Simulation summary

Within DFT-r2SCAN, orthorhombic Ta2Ti3Pt3 intermetallic (space group Cmmm) is found to have a density of 14.04 g/cm³, a mean distance to the nearest neighbour of 2.766 Å, a lattice constant a of 7.870 Å, a lattice constant b of 8.192 Å, a lattice constant c of 4.003 Å and a mean distance from Ta to its 12 nearest neighbours of 2.838 Å.

monoclinic Ba2VSe3S (space group P21) was studied in DFT-r2SCAN, where its density equals 4.662 g/cm³, its mean distance to the nearest neighbour equals 2.563 Å, its lattice constant a equals 7.086 Å, its lattice constant b equals 6.861 Å, its lattice constant c equals 9.207 Å and its β of the conventional cell equals 108.9 °.

tetragonal YLuCl2F4 (space group I4/mmm) was studied in DFT-r2SCAN, where its density equals 3.523 g/cm³, its mean distance to the nearest neighbour equals 2.251 Å, its lattice constant a equals 6.072 Å, its lattice constant c equals 10.50 Å, its mean distance from F to its 2 nearest neighbours equals 2.147 Å and its mean distance from Cl to its 2 nearest neighbours equals 2.625 Å.

Ca2Ru2BC (space group P4mm) was studied in DFT-r2SCAN, where its density equals 4.255 g/cm³, its mean distance to the nearest neighbour equals 2.398 Å, its mean distance from B to its 4 nearest neighbours equals 2.109 Å and its mean distance from C to its 4 nearest neighbours equals 2.047 Å.

RuRhAl4 (space group Cmmm) was studied in DFT-r2SCAN, where its density equals 6.243 g/cm³, its mean distance to the nearest neighbour equals 2.594 Å, its mean distance from Ru to its 14 nearest neighbours equals 2.788 Å and its mean distance from Rh to its 14 nearest neighbours equals 2.792 Å.

monoclinic bismuth yttrium indium oxide (Bi2YInO6) (space group Pc) was studied in DFT-r2SCAN, where its density equals 8.062 g/cm³, its mean distance to the nearest neighbour equals 2.190 Å, its lattice constant a equals 5.702 Å, its lattice constant b equals 6.088 Å, its lattice constant c equals 10.17 Å and its β of the conventional cell equals 123.1 °.

rhombohedral Sr7CaRu4Ga4 intermetallic (space group R3m) was studied in DFT-r2SCAN, where its density equals 4.270 g/cm³, its mean distance to the nearest neighbour equals 2.845 Å, its lattice constant a equals 8.551 Å, its lattice constant c equals 24.63 Å, its mean distance from Sr to its 6 nearest neighbours equals 3.241 Å and its mean distance from Ca to its 6 nearest neighbours equals 3.107 Å.

Within DFT-HSE06, monoclinic Mg3SeTe2 (space group Cm) is found to have a density of 3.636 g/cm³, a mean distance to the nearest neighbour of 2.653 Å and a mean distance from Se to its 4 nearest neighbours of 2.601 Å.

Within HSE06+D3, triclinic Al4Te4BrClI2 (space group P1) is found to have a density of 3.684 g/cm³, a mean distance to the nearest neighbour of 2.439 Å, a lattice constant a of 7.957 Å, a lattice constant b of 7.957 Å, a lattice constant c of 8.239 Å and a mean distance from Cl to its nearest neighbour of 2.102 Å.

orthorhombic Mg10SeSTe8 (space group C222) was studied in DFT-HSE06, where its density equals 3.616 g/cm³, its mean distance to the nearest neighbour equals 2.707 Å, its lattice constant a equals 6.342 Å, its lattice constant b equals 31.39 Å, its lattice constant c equals 6.342 Å and its mean distance from S to its 4 nearest neighbours equals 2.516 Å.

monoclinic zinc mercury selenide (Zn3HgSe4) (space group Cm) was studied in DFT-r2SCAN, where its density equals 6.081 g/cm³, its mean distance to the nearest neighbour equals 2.480 Å, its lattice constant a equals 15.19 Å, its lattice constant b equals 4.076 Å, its lattice constant c equals 7.088 Å and its β of the conventional cell equals 117.5 °.

Within DFT-PBEsol, orthorhombic ZnSiAsP (space group I212121) is found to have a density of 4.138 g/cm³, a mean distance to the nearest neighbour of 2.315 Å, a lattice constant a of 5.449 Å, a lattice constant b of 5.491 Å, a lattice constant c of 10.70 Å and a mean distance from P to its 4 nearest neighbours of 2.317 Å.

Within DFT-r2SCAN, monoclinic MoCrAs2P2 (space group Cm) is found to have a density of 6.715 g/cm³, a mean distance to the nearest neighbour of 2.416 Å, a lattice constant a of 8.632 Å, a lattice constant b of 3.187 Å, a lattice constant c of 7.444 Å and a β of the conventional cell of 119.7 °.

tetragonal uranium tungsten nitride (UWN4) (space group P4/mmm) was studied in DFT-r2SCAN, where its density equals 12.12 g/cm³, its mean distance to the nearest neighbour equals 2.174 Å, its mean distance from U to its 8 nearest neighbours equals 2.237 Å and its mean distance from W to its 8 nearest neighbours equals 2.162 Å.

Within DFT-HSE06, orthorhombic hafnium oxide (HfO2) (space group Pbcn) is found to have a density of 9.642 g/cm³, a mean distance to the nearest neighbour of 2.032 Å, a lattice constant a of 4.875 Å, a lattice constant b of 5.715 Å, a lattice constant c of 5.206 Å and a mean distance from Hf to its 6 nearest neighbours of 2.083 Å. When HfO2 (phase not stated) is measured, the density is 10 g/cm³.

Within DFT-PBEsol, Hf3ZnP (space group Cmcm) is found to have a density of 11.31 g/cm³, a mean distance to the nearest neighbour of 2.543 Å, a lattice constant a of 3.874 Å, a lattice constant b of 10.26 Å, a lattice constant c of 9.338 Å and a mean distance from Hf to its 4 nearest neighbours of 2.626 Å.

rhombohedral Cs3K2NaP3H3 (space group R3) was studied in DFT-HSE06, where its density equals 2.667 g/cm³, its mean distance to the nearest neighbour equals 2.322 Å, its lattice constant a equals 9.350 Å, its lattice constant c equals 14.70 Å, its mean distance from Na to its 6 nearest neighbours equals 3.161 Å and its mean distance from K to its 6 nearest neighbours equals 3.257 Å.

BaSr5Ti4O14 (space group Cmmm) was studied in DFT-HSE06, where its density equals 5.258 g/cm³, its mean distance to the nearest neighbour equals 2.110 Å, its lattice constant a equals 5.538 Å, its lattice constant b equals 20.41 Å, its lattice constant c equals 5.538 Å and its mean distance from Sr to its 9 nearest neighbours equals 2.702 Å.

triclinic rubidium mercury tin sulfide (Rb2Hg3Sn2S8) (space group P-1) was studied in DFT-r2SCAN, where its density equals 4.762 g/cm³, its mean distance to the nearest neighbour equals 2.538 Å, its lattice constant a equals 6.777 Å, its lattice constant b equals 7.998 Å, its lattice constant c equals 9.239 Å and its mean distance from Rb to its 9 nearest neighbours equals 3.743 Å. In the lab, Rb2Hg3Sn2S8 (monoclinic) shows a density of 4.77 g/cm³ (calculated from X-ray cell).

tetragonal AlGaGe4Sb2 (space group I-4) was studied in DFT-r2SCAN, where its density equals 4.992 g/cm³, its mean distance to the nearest neighbour equals 2.524 Å, its lattice constant a equals 5.930 Å, its lattice constant c equals 11.94 Å, its mean distance from Ga to its 4 nearest neighbours equals 2.472 Å and its mean distance from Al to its 4 nearest neighbours equals 2.495 Å.

Within DFT-r2SCAN, orthorhombic hafnium tantalum silicide (HfTaSi) (space group Fmmm) is found to have a density of 12.12 g/cm³, a mean distance to the nearest neighbour of 2.724 Å and a mean distance from Hf to its 5 nearest neighbours of 2.768 Å.

Within rev-vdW-DF2, monoclinic Ge4BiSb3S4Te6 (space group Cm) is found to have a density of 5.823 g/cm³, a mean distance to the nearest neighbour of 2.794 Å, a lattice constant a of 34.58 Å, a lattice constant b of 4.096 Å, a lattice constant c of 7.097 Å and a β of the conventional cell of 93.86 °.

monoclinic indium gallium sulfide (InGaS3) (space group Cc) was studied in DFT-r2SCAN, where its density equals 3.802 g/cm³, its mean distance to the nearest neighbour equals 2.289 Å, its lattice constant a equals 11.70 Å, its lattice constant b equals 6.742 Å, its lattice constant c equals 7.269 Å and its β of the conventional cell equals 121.2 °.

Within DFT-HSE06, rhombohedral bismuth lanthanum aluminum oxide (Bi2LaAlO6) (space group R3) is found to have a density of 7.767 g/cm³, a mean distance to the nearest neighbour of 2.057 Å, a lattice constant a of 5.866 Å, a lattice constant c of 14.63 Å, a mean distance from Al to its 6 nearest neighbours of 1.975 Å and a mean distance from La to its 6 nearest neighbours of 2.402 Å.

trigonal hafnium niobium carbide (Hf5NbC3) (space group P31m) was studied in DFT-PBEsol, where its density equals 12.10 g/cm³, its mean distance to the nearest neighbour equals 2.227 Å, its lattice constant a equals 5.573 Å, its lattice constant c equals 5.213 Å, its mean distance from Nb to its 3 nearest neighbours equals 2.201 Å and its mean distance from Hf to its 3 nearest neighbours equals 2.255 Å.

orthorhombic Be2AsN3 (space group Cmc21) was studied in DFT-r2SCAN, where its density equals 4.328 g/cm³, its mean distance to the nearest neighbour equals 1.754 Å, its lattice constant a equals 8.713 Å, its lattice constant b equals 5.016 Å, its lattice constant c equals 4.740 Å and its mean distance from As to its 4 nearest neighbours equals 1.804 Å.

orthorhombic titanium cobalt nickel silicide (Ti2CoNiSi2) (space group Pmc21) was studied in DFT-r2SCAN, where its density equals 5.792 g/cm³, its mean distance to the nearest neighbour equals 2.378 Å, its lattice constant a equals 3.648 Å, its lattice constant b equals 6.919 Å, its lattice constant c equals 6.124 Å and its mean distance from Co to its 4 nearest neighbours equals 2.287 Å.

Li4Ba2SrCaBi4 (space group C2/m) was studied in DFT-HSE06, where its density equals 5.792 g/cm³, its mean distance to the nearest neighbour equals 3.056 Å, its lattice constant a equals 19.13 Å, its lattice constant b equals 4.950 Å, its lattice constant c equals 8.571 Å and its β of the conventional cell equals 116.6 °.

Within r2SCAN+D3(BJ), trigonal Nb6Si3S3TeSe2 (space group P31m) is found to have a density of 5.669 g/cm³, a mean distance to the nearest neighbour of 2.533 Å, a lattice constant a of 6.160 Å, a lattice constant c of 9.122 Å, a mean distance from Te to its 3 nearest neighbours of 2.834 Å and a mean distance from Se to its 3 nearest neighbours of 2.638 Å.

Within DFT-PBEsol, Ni5AuInCo (space group Immm) is found to have a density of 11.13 g/cm³, a mean distance to the nearest neighbour of 2.579 Å, a mean distance from In to its 12 nearest neighbours of 2.599 Å and a mean distance from Co to its 12 nearest neighbours of 2.599 Å.

Within r2SCAN+D3(BJ), tetragonal Fe8S4Te3Se (space group I4mm) is found to have a density of 5.898 g/cm³, a mean distance to the nearest neighbour of 2.200 Å, a lattice constant a of 7.318 Å, a lattice constant c of 10.90 Å, a mean distance from Se to its 4 nearest neighbours of 2.290 Å and a mean distance from Te to its 4 nearest neighbours of 2.458 Å.

Within DFT-r2SCAN, monoclinic scandium nickel gallium silicide (Sc4Ni4Ga3Si) (space group P2/m) is found to have a density of 6.115 g/cm³, a mean distance to the nearest neighbour of 2.578 Å, a lattice constant a of 5.093 Å, a lattice constant b of 5.055 Å, a lattice constant c of 6.875 Å and a β of the conventional cell of 90.73 °.